* CrV2CN2 (Fmmm, No. 69): BEEF-vdW net magnetic moment 0.00 μB/atom